compound, space group, measured, theory, E_form [eV per atom]
In3DyO6, Ia-3, -, r2SCAN, -2.32
AuCu4Th, F-43m, -, r2SCAN, -0.30
MnP-type RhSi, -, RhSi (P213): formation enthalpy -122.17 kJ/mol, r2SCAN, -0.85
BeZn3O4, I-42m, -, r2SCAN, -1.93
Ru2YSi2, P4/nmm, -, r2SCAN, -0.83
Sn4Nb6Hf4CaC8, P2/m, -, r2SCAN, -0.70
InAg2Te3, Imm2, -, r2SCAN, -0.23
Nb4TaCu15S20, R3m, -, r2SCAN, -0.72
chalcopyrite SnMgP2, -, -, r²SCAN+rVV10, -0.41
Ga3Al2O6(AsO4), Pmn21, -, r²SCAN+rVV10, -2.31
Ni2Y3C4I, Amm2, -, r2SCAN, -0.53
Pt3AsTe2, Cmcm, -, r2SCAN, -0.20
SnPt4Si3, P21, -, r2SCAN, -0.62
OsAsSe, P21/c, -, r²SCAN+rVV10, -0.31
Mo2O5, Pmmn, -, r²SCAN+U, -1.92
Cu3Li5Cs8Te8, P-6m2, -, HSE06+D3, -1.00
α-Y2Si2O7, P-1, -, r²SCAN+rVV10, -3.56
HfY4N5, I4, -, r2SCAN, -1.97
Ba7LaCo3FeMo4O24, R3m, -, r2SCAN, -2.56
Ag2BeSiO4, Pc, -, r2SCAN, -1.93
CdMgCa2S4, P4/mmm, -, r²SCAN+rVV10, -1.80
Sn6Cd5MgAs12, C2, -, HSE06, -0.22
WO2F2, Cmcm, -, r²SCAN+rVV10, -2.64
TaZnLaSrO6, Pc, -, HSE06, -2.93